Computed values

CuNiO2 in Cmcm, No. 63 | DFT (r2SCAN) | largest atom-resolved magnetic moment 1.55 μB | spontaneous magnetization 0.00 T
ThPdPtGe2 in P4/nmm, No. 129 | DFT (PBE) | atomic volume 19.3 Å³/atom